Calculated properties

Within r²SCAN, gadolinium orthosilicate(20-1) surface [C2/c, monoclinic] (O termination above O) is found to have a filled surface-state position with respect to the VB maximum of 0.20 eV, an onset of empty surface states below the bulk CB edge of 0.52 eV and an isotropic part of the surface stress tensor (positive for tension) of 1.4 N/m.
The (100) surface of monoclinic Gd2O3 [C2/m] (ending in half a plane of O over GdO) was studied in r²SCAN, where its filled surface-state position with respect to the VB maximum equals 0.36 eV and its isotropic part of the surface stress tensor (positive for tension) equals -0.2 N/m.
Within r2SCAN+U, iron(III) titanate(100) surface [C2/c, monoclinic] (O termination above Fe, O and TiO) is found to have a filled surface-state position with respect to the VB maximum of 0.19 eV and an isotropic part of the surface stress tensor (positive for tension) of -0.4 N/m.
Within r²SCAN, a (001)-oriented surface of magnesium molybdenum nitride Mg3MoN3 [Cmcm, orthorhombic] (Mg3MoN3 termination above Mg3MoN3) is found to have a filled surface-state position with respect to the VB maximum of 0.16 eV and an isotropic part of the surface stress tensor (positive for tension) of 2.4 N/m.
A (01-12)-oriented surface of yttrium zirconium oxide Y3ZrO6 [R-3, rhombohedral] (YO2 termination above Y) was studied in r²SCAN, where its filled surface-state position with respect to the VB maximum equals 0.20 eV and its isotropic part of the surface stress tensor (positive for tension) equals 0.0 N/m.
Within r2SCAN+rVV10, the (10-13) surface of AlSiSe3 [P-31m] (ending in Se over Se, half a plane of Si, Se, Al, Se and Se) is found to have a filled surface-state position with respect to the VB maximum of 0.11 eV and an isotropic part of the surface stress tensor (positive for tension) of 0.2 N/m.
A (100)-oriented surface of calcium lanthanum aluminum oxide CaLaAl3O7 [P2_1, monoclinic] (Ca termination above a half layer of La and 2 O) was studied in r²SCAN, where its filled surface-state position with respect to the VB maximum equals 0.39 eV and its isotropic part of the surface stress tensor (positive for tension) equals -1.6 N/m.
A (110)-oriented surface of barium lanthanum platinum oxide BaLa2PtO5 [P4/mbm, tetragonal] (a half layer of Ba2O2 termination above La) was studied in r²SCAN, where its filled surface-state position with respect to the VB maximum equals 0.10 eV and its isotropic part of the surface stress tensor (positive for tension) equals 0.6 N/m.